Formula; Space group; Case; Method; Remark; Result
α-Al2O3; -; nitrogen in an interstitial position (N(i)), net spin 1 μB at charge 0 and 0 μB at charge -1, in a metastable form at charge -1; DFT (r2SCAN); such values missed their lab check; "energy released on relaxing charge state 0 from the equilibrium geometry of charge state -1 to its own 1.52 eV; Huang–Rhys factor in charge state 0, starting from the geometry of charge state -1 22; effective vibrational energy ħΩ of the charge 0 state along the 0/-1 configuration coordinate 61 meV; energy released on relaxing charge state -1 from the equilibrium geometry of charge state 0 to its own 1.56 eV; Huang–Rhys factor in charge state -1, starting from the geometry of charge state 0 23; effective vibrational energy ħΩ of the charge -1 state along the 0/-1 configuration coordinate 61 meV"
quartz (SiO2); P3_221, trigonal; carbon-on-oxygen substitution next to copper in an interstitial position (C(O)–Cu(i)), net spin 2 μB at charge +1 and 1 μB at charge 0; DD-r2SCAN; "the spin is unsure; such values missed their lab check"; "energy released on relaxing charge state +1 from the equilibrium geometry of charge state 0 to its own 1.11 eV; energy released on relaxing charge state 0 from the equilibrium geometry of charge state +1 to its own 1.46 eV"
wurtzite GaN; -; oxygen-on-nitrogen substitution next to a gallium-site vacancy (O(N)–V(Ga)), net spin 2 μB at charge 0 and 1 μB at charge -1; hybrid DFT (HSE06); "the spin is unsure; such values missed their lab check"; "energy released on relaxing charge state 0 from the equilibrium geometry of charge state -1 to its own 0.50 eV; Huang–Rhys factor in charge state 0, starting from the geometry of charge state -1 12; effective vibrational energy ħΩ of the charge 0 state along the 0/-1 configuration coordinate 35 meV; energy released on relaxing charge state -1 from the equilibrium geometry of charge state 0 to its own 0.57 eV; Huang–Rhys factor in charge state -1, starting from the geometry of charge state 0 13; effective vibrational energy ħΩ of the charge -1 state along the 0/-1 configuration coordinate 37 meV"
ZnGaInO4; P2/m, monoclinic; aluminum-on-gallium substitution next to a gallium-site vacancy (Al(Ga)–V(Ga)), with its cations ordered, net spin 1 μB at charge 0 and 0 μB at charge -1; DD-r2SCAN; "one charge is never the lowest (negative U); such values missed their lab check"; "energy released on relaxing charge state 0 from the equilibrium geometry of charge state -1 to its own 1.53 eV; Huang–Rhys factor in charge state 0, starting from the geometry of charge state -1 53; effective vibrational energy ħΩ of the charge 0 state along the 0/-1 configuration coordinate 26 meV; energy released on relaxing charge state -1 from the equilibrium geometry of charge state 0 to its own 1.64 eV; Huang–Rhys factor in charge state -1, starting from the geometry of charge state 0 58; effective vibrational energy ħΩ of the charge -1 state along the 0/-1 configuration coordinate 26 meV"